First-principles data

the reaction C2H5* → C2H4* + H* on Ru(0001) was studied in RPBE//rev-vdW-DF2, where its activation barrier relative to the adsorbed reactant equals 0.41 eV. The reaction MoO2Cl2 → MoOCl2* + O* at a full inhibitor layer of 3-hexyne (bound by hexyne → C6H9* + H*; 2.6 per nm²) on clean (001) surface of C54-TiSi₂ (1.57 nm² periodic slab, gas held at 10 Pa) was studied in transition-state theory on r2SCAN+rVV10 (remark: not checked against measurements; from a constrained structure, not a true saddle; its electronic state is in doubt; the product can fall back, so it assumes a further step that takes 1 s; the slab has a lower form; with estimated vibrations), where its log10(net TOF / s⁻¹) at 250 °C, without competing reactions equals -6.6, its log10(net TOF / s⁻¹) at 400 °C, without competing reactions equals -4.8 and its log10(net TOF / s⁻¹) at 550 °C, without competing reactions equals -3.7. The reaction MeSO3H → O3SMe* + H* (by O-H scission, opening one of the surface's Si-O bonds; MeSO3H = methanesulfonic acid) on methyl-functionalized amorphous SiO₂ (model of SiOCH) with 2.8 Si-CH₃/nm² and 1.4 OH/nm² (1.45 nm² periodic slab, gas held at 10 Pa) was studied in transition-state theory on ωB97M-V//r2SCAN+rVV10 (remark: r2SCAN+rVV10 missed its lab check on sticking probabilities; one patch of a glass that a learned potential made; the slab may have a lower form; with estimated vibrations), where its log10 of the first-order rate constant for reaction of the adsorbed species, in s⁻¹, at 250 °C equals -2.0. Within r2SCAN ΔSCF on HSE06 geometries, a Ga atom (bonded to 4 O at 1.76 to 1.92 Å; 5.9 Å from the defect's centre; 2.2 Å into the amorphous InGaZnO4 from the interface) at C on O's site with added H (charge +4; spin moment 1 μB; 0.4 Å into the amorphous InGaZnO4 from the interface) in a stack of amorphous Al2O3 on amorphous InGaZnO4 (remark: atoms' shifts narrowly missed their lab check; one small model of the interface; the mean of any spin-split line; includes a wider rearrangement of the stack; atoms move off their sites; a lower structure may be missing) is found to have a Ga 2p binding energy shift relative to the average inside the defect-free amorphous InGaZnO₄ of 0.23 eV. Within r2SCAN-D4//PBE0-D3(BJ), the gas-phase reaction AlMe2(OEt) → AlMe(OEt) + Me (remark: not checked against measurements) is found to have a BDE_298 of 318.6 kJ/mol. Within LAK on r2SCAN geometries, a Ga atom (bonded to 5 O; to 4 O without the defect; 3.28 Å from the defect) at an O vacancy (charge +2; the missing O was bonded to 2 Ga and 1 Zn; nearest metals Ga at 1.8 Å, Zn at 2.0 Å, Ga at 2.1 Å, Ga at 3.3 Å and Ga at 3.7 Å) in low-density amorphous InGaZnO₄ (5.53 g/cm³) (remark: such values missed their lab check; a learned potential made the glass) is found to have a ⁷¹Ga quadrupolar coupling constant C_Q of -16.9 MHz. Within HSE06 (partly with r2SCAN force constants) + T-matrix and Boltzmann transport, Sn on Hf's site in monoclinic HfO2 (space group P21/c) (charge -2, no free-carrier scattering, 1e20 defects/cm³, averaged over directions) (remark: the same calculation in r2SCAN missed its lab check on dopants that give free carriers; the host's anharmonic force constants fit less well than usual) is found to have a LTC at 300 K with the defect modelled solely by its mass difference ΔM of 12.8 W m⁻¹ K⁻¹. LiAu₃ (space group No. 221) was studied in r2SCAN + Boltzmann transport with electron-phonon scattering (remark: this method missed its lab check), where its resistivity due to electron-phonon scattering at 295 K equals 8.02 μΩ·cm and its electron mean free path λ at 295 K, from the ρλ product and the phonon-limited resistivity equals 15.0 nm. An In atom (bonded to 5 O; to 6 O without the defect; 3.55 Å from the defect) at interstitial H (charge -1; as H on metal; nearest metals In at 1.8 Å, Ga at 2.7 Å, In at 2.8 Å, Ga at 2.9 Å and Ga at 3.1 Å) in amorphous In-Ga mixed oxide with a molar In-to-Ga ratio of 1:1 was studied in r2SCAN meta-GGA (remark: not checked against measurements; a learned potential made the glass; usually not the lowest form at this charge; without the cell's charged background, about 0.2 eV higher per unit of positive charge; with the core hole its sign may differ), where its In 1s XPS binding energy shift (initial-state approximation) referenced to the mean of all In sites in the defect-free film equals -0.17 eV and its In 1s BE shift (initial state only, same atom, defective minus pristine) equals 0.04 eV. Li₂AgAl (space group No. 216) was studied in r2SCAN meta-GGA (remark: not checked against measurements), where its spin-summed Fermi surface area equals 34.4 Å⁻², its average carrier speed at the Fermi level equals 11.0 ×10⁵ m/s and its g(EF), electronic density of states per atom at the Fermi level equals 0.307 states/(eV atom). Within HSE06 hybrid DFT, Zn on Al's site next to interstitial H in wurtzite AlN (space group P63mc) (in its lowest form at each charge) (remark: not checked against measurements) is found to have a (+1/0) thermodynamic transition level above the valence band edge of 0.09 eV, a ∂(ε(+1/0) − E_VBM)/∂P of -3 meV/GPa and a d[EC − ε(+1/0)]/dP of 47 meV/GPa. Within transition-state theory on ωB97M-V//r2SCAN+rVV10, the reaction C6H13S* + H* → HexSH at a full inhibitor layer of hexanethiol (bound by HexSH + OH* → C6H13S* + H2O; 4.5 per nm²) on amorphous Al2O3 with 7.2 OH per nm² (1.11 nm² cell) (remark: r2SCAN+rVV10 missed its lab check on layers' densities and losses; one patch of a glass that a learned potential made; the slab has a lower form) is found to have an Ea(forward, 250 °C) in the Arrhenius rate law of 1.06 eV, a base-10 logarithm of the forward rate constant in s⁻¹ at 250 °C of 3.1, a log10(k_−1/s⁻¹) for the reverse step at 250 °C of 4.9, an Ea,des of the gaseous product at 250 °C (Arrhenius) of 1.52 eV and a lg(k_des/s⁻¹) for gaseous product desorption, T = 250 °C of 4.7.